DFT results

Hf2V2C3 (C2/m), Y substituting for Hf, 1 in 10
functional: PBEsol
near-Fermi-level density of states (DOS, window half-width ≈ 0.4 eV): 0.399 states/eV per atom